r2SCAN+rVV10 gives CaLaY2Se4 (P2/m, No. 10) a states at the Fermi level per eV per atom of its element (Ca 3d) of 0.25, a states at the Fermi level per eV per atom of its element (La 5d) of 0.78, a states at the Fermi level per eV per atom of its element (La 4f) of 0.22, a states at the Fermi level per eV per atom of its element (Y 4d) of 0.85 and a states at the Fermi level per eV per atom of its element (Se 4p) of 0.063.
r2SCAN+SOC predicts that Fe14CoNi (Cmmm) has an orbital moments (spins along c, Co) of 0.060 μB, an orbital moments (spins along c, Ni) of 0.062 μB, an orbital moments (spins along a, Co) of 0.063 μB and an orbital moments (spins along a, Ni) of 0.061 μB.
r2SCAN meta-GGA gives Y6MgIn (P4/mmm, No. 123) a site moments (In) of -0.07 μB.
r2SCAN meta-GGA gives SrScAsH2 (Cmcm, No. 63) a states at the Fermi level per eV per atom of its element (Sr 4d) of 0.001, a states at the Fermi level per eV per atom of its element (Sc 3d) of 0.010, a states at the Fermi level per eV per atom of its element (As 4s) of 0.00, a states at the Fermi level per eV per atom of its element (As 4p) of 0.011 and a states at the Fermi level per eV per atom of its element (H 1s) of 0.001.